Simulation summary

Q: What does PBEsol on HSE06 geometries give for S_O–S_O in monoclinic hafnium(IV) oxide (P21/c) (charge -1, spin 1/2, on the O site with 3 Hf at a mean 2.08 Å and the O site with 3 Hf at a mean 2.08 Å, about C1 symmetry, nucleus: O with 3 Hf at 2.00 to 2.13 Å, 3.28 Å from the atom with the most spin)?
A: The isotropic ¹⁷O HFCC is -7.15 MHz, the ¹⁷O dipolar hyperfine coupling T (A∥ = a_iso + 2T) is -3.67 MHz, the ¹⁷O CQ is 0.67 MHz and the local spin population from Voronoi analysis is 0.060 electrons.

Task: estimate the PBE0-D3(BJ)//ωB97X-D3(BJ) result for the gas-phase dissociative ionization e⁻ + TeCl(NHtBu) → TeCl⁺ + NHtBu + 2 e⁻ (remark: not checked against measurements).
Answer: 0 K thermochemical threshold energy 11.05 eV

Q: What does PBEsol give for Ti at the Cu(111)/Al-terminated wurtzite AlN(0001) coincidence interface (0.72 nm² of interface per solute atom, surface cell ratio 13:9, relative rotation 13.9°, residual AlN strain -2.2% / -2.2%) (remark: the same calculation in r2SCAN missed its lab check; an idealized interface, with no sites tried inside the AlN; the conductor would break within itself first; includes a transfer of charge that parted faces wouldn't have)?
A: The solute-induced change in the work of separation per solute atom in the Rice-Wang model, solute on the AlN side after fracture (negative = embrittling) is 1.83 eV.

Q: What does optB86b-vdW on r2SCAN geometries give for Ga on Si's site in NbSi2 (P6222) (remark: not checked against measurements)?
A: The dissolution energy of Ga with elemental bulk Ga and Si as reference states is 0.40 eV.

Q: What does harmonic transition-state theory on r2SCAN+rVV10//rev-vdW-DF2 give for the CH3* → CH2* + H* step on the (001) face of Al/Cu-terminated η2-CuAl, indexed with b < c < a (remark: the same calculation in rev-vdW-DF2 missed its lab check on barriers)?
A: The log10 k_fwd (s⁻¹) at 200 °C is -6.4, the log10 k_fwd (s⁻¹) at 300 °C is -3.1, the log10 k_fwd (s⁻¹) at 400 °C is -0.9 and the log10(k_rev/s⁻¹) at 300 °C, per site at unit coverages is 2.5.

Task: estimate the r2SCAN with half a core hole result for an O atom (neighbours Ga at 1.80 Å (which has 4 O), Ga at 1.85 Å (4 O), In at 2.24 Å (6 O); 1.92 Å from the defect) at an O vacancy (charge +2; the missing O was bonded to 3 Ga; nearest metals Ga at 2.2 Å, Ga at 2.5 Å, Ga at 2.6 Å, Ga at 2.8 Å and Ga at 3.1 Å) in amorphous In-Ga-O with In:Ga = 2:1 (remark: such values missed their lab check; a learned potential made the glass; the structure isn't a minimum in HSE06).
Answer: O K-edge XAS onset shift vs. the same atom in the defect-free structure 1.11 eV and ΔE_centroid (O K-edge XAS, relative to the same atom without the defect) 0.31 eV

Task: estimate the DD-PBE0 on HSE06 geometries result for the Cu_Ga defect in 3C-gallium monophosphide (charge -1, spin 1/2, about C1 symmetry, nucleus: Ga with 4 P at 2.34 to 2.37 Å, 3.87 Å from the atom with the most spin).
Answer: local spin population from Voronoi analysis 0.001 electrons

Q: What does PBEsol give for ordered Ni-for-Ru substitution (1 per 16 Ru sites) in elemental ruthenium (P63/mmc) (P-6m2 Ru15Ni cell, zero net charge, [0001] tensile loading, transverse and shear stresses relaxed)?
A: The true tensile stress σ at ε = 1% is 5.61 GPa, the true tensile stress σ at ε = 2.5% is 13.5 GPa, the true tensile stress σ at ε = 5% is 25.0 GPa, the true tensile stress σ at ε = 7.5% is 34.4 GPa, the true tensile stress σ at ε = 8.8% is 37.6 GPa and the true tensile stress σ at ε = 10% is 39.7 GPa.

Q: What does r²SCAN give for a Zn atom (bonded to 4 O; 2.67 Å from the defect) at interstitial H (charge +1; as a hydroxyl; nearest metals Ga at 2.5 Å, In at 2.6 Å, Zn at 2.7 Å, In at 2.8 Å and Ga at 2.8 Å) in amorphous indium gallium zinc oxide with an atomic ratio of In:Ga:Zn = 2:3:1 (remark: such values missed their lab check; a learned potential made the glass)?
A: The electric quadrupole interaction constant C_Q(⁶⁷Zn) is 45.2 MHz and the quadrupole asymmetry parameter η is 0.31.

Task: estimate the rev-vdW-DF2 result for the reaction Ir(C2H4)2(Cp)* → Ir(C2H4)2* + (Cp)* on Ir(211) precovered with 5.5 H per nm² (surface cell area 1.82 nm²) (remark: this method missed its lab check on clean surfaces' barriers; the barrier may be far too high, as the path may not begin at the reactant's lowest pose; the clean surface was searched harder than the layer).
Answer: ETS(covered) − ETS(clean), both relative to the gas phase 3.13 eV

Q: What does HSE06 give for interstitial Ru in 4H-SiC (P63mc) (4H polytype, charge -1, spin 1/2, about C1 symmetry, nucleus: C with 4 Si at 1.80 to 2.02 Å and 1 Ru at 2.17 Å, 2.17 Å from the atom with the most spin)?
A: The carbon-13 contact hyperfine coupling is 2.33 MHz, the dipolar part of the ¹³C hyperfine interaction, (A∥ − A_iso)/2 is 4.01 MHz, the local spin population from Voronoi analysis is 0.041 electrons, the s contribution to the site's PAW-sphere spin magnetisation is 0.001 electrons and the p-projected spin magnetization within the atom's PAW sphere is 0.019 electrons.

Q: What does harmonic transition-state theory on rev-vdW-DF2 give for Cl loss from adsorbed CoCl2 to give CoCl* and Cl* on the Co/Si termination of CoSi(100) in the presence of preadsorbed Si (13.7 atoms nm⁻²) (surface cell area 1.17 nm²) (remark: this method missed its lab check on clean surfaces' barriers; it may split as it lands; the saddle has no imaginary mode on a rigid slab)?
A: The log10 k_fwd (s⁻¹) at 200 °C is 11.9, the log10 k_fwd (s⁻¹) at 300 °C is 12.0 and the log10 k_fwd (s⁻¹) at 400 °C is 12.1.

Q: What does r2SCAN+rVV10//rev-vdW-DF2 give for the reaction Cu(hfac)(cod)* → Cu(cyclo[CCH2CH2CHCHCH2CH2CH])(hfac)* + H* on Al-terminated θ-CuAl2(001) precovered with 13.7 H per nm² (1.83 nm² cell, cod: 1,5-cyclooctadiene, hfac: hexafluoroacetylacetonate) (remark: the same calculation in rev-vdW-DF2 missed its lab check on clean surfaces' barriers; the surface itself rearranges; the layer rearranges into a higher form than its reference, and a lower one may exist; an adsorbed state may be short-lived; it may split as it lands; the barrier may be too high, as the path starts above the reactants' lowest state; may include a further rebuilding of the surface; a lower path, on which other bonds change too, may exist)?
A: The reaction barrier measured from the adsorbed reactant is 3.15 eV.

Q: What does rev-vdW-DF2 give for I adatom on Al-terminated NiAl(100) (remark: this method missed its lab check on binding energies)?
A: The G_ads (harmonic), 10 Pa, 200 °C is -2.36 eV, the G_ads (harmonic), 10 Pa, 300 °C is -2.16 eV and the G_ads (harmonic), 10 Pa, 400 °C is -1.96 eV.

Q: What does HSE06 on r2SCAN geometries give for an In atom (neighbours O at 2.06, 2.10, 2.14, 2.18 and 2.28 Å; nearest metal Ga at 3.06 Å; 3.8 Å from the defect) at an O vacancy holding one H (charge 0; as H on metal; the missing O was bonded to 4 In; nearest metals In at 2.0 Å, In at 2.3 Å, In at 2.4 Å, Ga at 3.4 Å and Ga at 3.6 Å) in amorphous In-Ga-O with In:Ga = 1:2 (remark: not checked against measurements; a learned potential made the glass; it may ionize in a larger cell; this method's Ga and In couplings were 30 to 70% too small in two measured radicals; the isotropic part lacks core polarization; this form is never the stable one in HSE06)?
A: The A_iso(¹¹⁵In) is 372 MHz, the smallest-magnitude principal value of the ¹¹⁵In hyperfine tensor is 371 MHz, the A_mid(¹¹⁵In) (hyperfine principal value of intermediate magnitude) is 371 MHz and the largest-magnitude principal value of the ¹¹⁵In hyperfine tensor is 374 MHz.

Task: estimate the ωB97M-V/SMD//B3LYP-D4 result for the GeH(GeH3)(OH)-GeH3/H2O etch reaction (germanium cluster model, Ge-Ge bond breaking, H3PO4-assisted, aqueous) (explicit solvation by 3 extra waters, 1 molar etchant, direct channel, not via an adduct) (remark: this method missed its lab check).
Answer: Gibbs free energy of the reactant complex relative to the separated reactants at 25 °C 23.5 kJ mol⁻¹, ΔG‡ relative to separated reactants at 25 °C (TS1: Ge–O forming, Ge–Ge breaking, H transfer) 149.3 kJ mol⁻¹, Gibbs energy with respect to the infinitely separated reactants of the intermediate with the bond cleaved and a new group attached to the centre at 25 °C 144.0 kJ mol⁻¹ and relative Gibbs energy of the post-reaction complex (25 °C, separated reactants as zero) 14.2 kJ mol⁻¹